DFT results

compound  space group  method  result
NiRh2Sn4  C2/m  r2SCAN  interband part of Im ε(ω) at a photon energy of 3 eV 16; interband part of Im ε(ω) at a photon energy of 5 eV 8.9
TiCrC  P-62m  r2SCAN  interband part of Im ε(ω) at a photon energy of 0.5 eV 27; interband part of Im ε(ω) at a photon energy of 0.75 eV 23; interband part of Im ε(ω) at a photon energy of 1 eV 23; interband part of Im ε(ω) at a photon energy of 1.25 eV 27; interband part of Im ε(ω) at a photon energy of 1.5 eV 28; interband part of Im ε(ω) at a photon energy of 2 eV 30
SrCo2Si  P63/mmc  r2SCAN  interband part of Im ε(ω) at a photon energy of 0.5 eV 8.1; interband part of Im ε(ω) at a photon energy of 0.75 eV 9.4; interband part of Im ε(ω) at a photon energy of 1 eV 13; interband part of Im ε(ω) at a photon energy of 1.25 eV 11; interband part of Im ε(ω) at a photon energy of 1.5 eV 13; interband part of Im ε(ω) at a photon energy of 2 eV 11
C18H8N5S2  P21/m  r2SCAN+rVV10  interband part of Im ε(ω) at a photon energy of 3 eV 0.70; interband part of Im ε(ω) at a photon energy of 5 eV 4.1
YTaC2  Pnma  r2SCAN  interband part of Im ε(ω) at a photon energy of 3 eV 10; interband part of Im ε(ω) at a photon energy of 5 eV 7.8
Sc3IrPd2  Cmmm  r2SCAN  interband part of Im ε(ω) at a photon energy of 3 eV 5.5; interband part of Im ε(ω) at a photon energy of 5 eV 14
Sc6MgZn5  Immm  r2SCAN  interband part of Im ε(ω) at a photon energy of 3 eV 11; interband part of Im ε(ω) at a photon energy of 5 eV 8.1
Ni3Zn2As  R-3m  r2SCAN  interband part of Im ε(ω) at a photon energy of 0.5 eV 33; interband part of Im ε(ω) at a photon energy of 0.75 eV 35; interband part of Im ε(ω) at a photon energy of 1 eV 39; interband part of Im ε(ω) at a photon energy of 1.25 eV 38; interband part of Im ε(ω) at a photon energy of 1.5 eV 28; interband part of Im ε(ω) at a photon energy of 2 eV 16